Calculated properties

Formula & Symmetry & Case & Functional & Remark & Result \\
\hline
delafossite PtCoO$_{2}$ & - & uniaxially strained by +3% along [0001], zero transverse strain & PBEsol & - & average nearest-neighbor distance 1.939 angstrom; minimum first-shell coordination distance d$_{min}$ of Pt 2.041 angstrom; first-shell Pt bond distance (max.) 2.041 angstrom \\
NaPt$_{2}$ & Fd$\bar{3}$m & at the lattice parameters of CaPt$_{2}$ & r²SCAN & - & computed E$_{gap}$ 0.00 eV \\
PdPtGe2 & P4mm & - & PBE & - & total density of states (TDOS) at E$_{F}$ 0.160 states/eV per atom; average Fermi velocity 9.484 10⁵ m/s \\
CdMnSe$_{2}$ & Pm & - & rSCAN & doubtful & hole effective mass (harmonic mean over directions) 0.430 m0 \\
titanium aluminum carbide 312 MAX phase & - & -0.75% biaxial strain parallel to (0001) & PET-OMat-S (machine-learned potential) & - & strain energy per atom 1.710 meV per atom; mean biaxial stress (tension positive) -2.903 GPa \\
YAP (yttrium orthoaluminate) & - & - & PBEsol & - & total-energy difference E − E_R$\bar{3}$c -33.58 meV per atom \\
PbSi$_{3}$C$_{2}$Ge$_{2}$ & P3m1 & - & MACE-MPA-0 (machine-learned potential) & - & formation enthalpy 0.21 eV atom⁻¹ \\
NiPd & P$\bar{3}$m1 & - & PBEsol & - & mean density of states in a window of roughly ±0.2 eV centred on E$_{F}$ 1.962 states/eV per atom; average Fermi velocity 2.054 10⁵ m/s; electron spin polarization in an energy window around E$_{F}$ -74.11 %; G$_{H}$ 59.28 GPa; VRH-averaged elastic modulus E 162.3 GPa; second-order elastic constant C$_{11}$ 299.3 GPa \\